Calculated properties

According to DFT (r2SCAN), Ag₅Sn₂ (space group P1̄) ((010) plane strained biaxially by +1.6%, remaining dimensions unchanged) has a mean distance to the nearest neighbour of 2.922 Å, a shortest distance from Ag to its first shell of neighbours of 2.905 Å and a longest distance from Ag to its first shell of neighbours of 3.225 Å.
At the DFT (r2SCAN) level, CaCu₃PdZn₂ (space group Fmm2) ((001) plane strained biaxially by +1.6%, remaining dimensions unchanged) shows a mean distance to the nearest neighbour of 2.557 Å, a shortest distance from Pd to its first shell of neighbours of 2.570 Å and a longest distance from Pd to its first shell of neighbours of 3.076 Å.
At the HSE06+D3 level, S (space group C2/c) (under +1.5% shear between [010] and [001]) shows a mean distance to the nearest neighbour of 1.970 Å, a shortest distance from S to its first shell of neighbours of 1.970 Å and a longest distance from S to its first shell of neighbours of 2.142 Å.
According to DFT (r2SCAN), Pb5Ge4Si7 (space group Pm) (+3.6% shear strain between [010] and [001]) has a mean distance to the nearest neighbour of 2.503 Å, a shortest distance from Pb to its first shell of neighbours of 2.592 Å and a longest distance from Pb to its first shell of neighbours of 3.517 Å.
According to DFT (r2SCAN), AgAl₆Sn (space group P4/mmm) (in the unit cell of AgGa₆Sn) has a mean distance to the nearest neighbour of 2.928 Å and a mean distance from the Al site to its 12 nearest neighbours of 3.000 Å.
According to DFT (PBEsol), ZnRhTe (space group F4̄3m) (in the unit cell of MnRhTe) has a mean distance to the nearest neighbour of 2.624 Å and a mean distance from the Zn site to its 4 nearest neighbours of 2.624 Å.
According to DFT (r2SCAN), Ga₂AlBP₃Sb (space group P3m1) ((0001) plane strained biaxially by +1.5%, remaining dimensions unchanged) has a mean distance to the nearest neighbour of 2.339 Å, a shortest distance from Sb to its first shell of neighbours of 2.309 Å and a longest distance from Sb to its first shell of neighbours of 2.528 Å.
At the DFT (r2SCAN) level, ScHfCoNi (space group F4̄3m) (under +1.12% shear between [001] and [110]) shows a mean distance to the nearest neighbour of 2.699 Å, a shortest distance from Sc to its first shell of neighbours of 2.699 Å and a longest distance from Sc to its first shell of neighbours of 2.728 Å.